DFT results

Crystal, Space group, System, Functional, Result
Nb15Al3Sn2, P42/m, (211) surface, r2SCAN, surface energy per unit area 2.1 J m-2
TaRe2C2, R-3m, (01-12) surface, r2SCAN, WF 4.5 eV
FeIr5, Cmmm, -, r2SCAN, shear modulus G 192 GPa; modulus of elasticity 482 GPa
Fe3Pd2Pt, P4/mmm, -, r2SCAN, total magnetic moment per atom 1.7 μB per atom
Mn3Pd, Pmmn, (001) surface, r2SCAN, surface energy per unit area 1.8 J m-2
AgCo2InTe6, P21, -, r2SCAN+rVV10, site magnetic moment (max.) 1.18 μ_B; saturation magnetization 0.10 T; magnitude of the spin polarization at the Fermi level 97 %; energy by which FM order is favored over the best competing order 12 meV per magnetic atom
ZrTiVMn3 (20-21), P-3m1, -, r2SCAN, surface energy per unit area 2.1 J m-2
Sr2As, P2_1/c, -, r2SCAN+rVV10, cell volume per atom 36 Å³ per atom
TlAgMoS4, I-4, -, r2SCAN+rVV10, theoretical VBM–CBM gap 1.2 eV
MgTa2N4, Cc, -, r2SCAN, volumetric mass density 8.56 g/cm3; energy relative to competing phases 24 meV per atom; cohesion energy 6.52 eV per atom
TiAgZnSn2, Pmma, -, "the learned potential PET-MAD, at its own relaxed structure and not DFT's", volume V after geometry optimisation with a machine-learned force field 20.34 Å³ per atom; formation energy ΔE_f with structures relaxed and evaluated by a machine-learned interatomic potential -0.031 eV per atom; MLIP energy above competing phases (MLIP-relaxed structures) 149 meV per atom
InTaO2, Pm, -, r2SCAN, total magnetic moment per atom 0.0 μB per atom
WAl2As4, P6_3/mmc, -, r2SCAN+rVV10, E_form -0.1 eV per atom
Heusler Ru2MnGa, Fm-3m, -, r2SCAN, E_form -0.3 eV per atom
Pt9SiP20, P2_1/c, -, r2SCAN+rVV10, volumetric mass density 8.55 g/cm3; cohesion energy 5.09 eV per atom
Cr6CN3, R3, -, r2SCAN, theoretical VBM–CBM gap 0.0 eV
RbTiCdAs2, Pbcm, -, r2SCAN, volumetric mass density 5.28 g/cm3; energy relative to competing phases 99 meV per atom; cohesion energy 3.10 eV per atom; density of states at the Fermi level 0.26 per eV per atom
Mg3Zn2O5, Cmc21, -, r2SCAN, E_form -2.4 eV per atom
AuSbF2, C2, -, r2SCAN+rVV10, E_form -1.6 eV per atom
Au5Ge2As3, Pnma, -, r2SCAN+rVV10, E_form 0.1 eV per atom
Ni11Ir, P4/nmm, -, r2SCAN, E_form 0.0 eV per atom
SrCoO2F, Imma, -, r2SCAN+U, cell volume per atom 12 Å³ per atom
ScGa3O6, C2/m, -, r2SCAN, E_form -2.5 eV per atom
MoCo, P21/m, (11-1) surface, PBEsol, WF 4.7 eV